Simulation summary

Formula, Symmetry, Functional, Enthalpy of formation [eV atom⁻¹]
SrHfCu4Al2, P-6m2, DFT-r2SCAN, -0.2
CoNiPdPt, I-4m2, DFT-r2SCAN, -0.1
CeRbSiS4, P21, r2SCAN+rVV10, -1.7
Ga5ZnLa6, Immm, DFT-r2SCAN, -0.6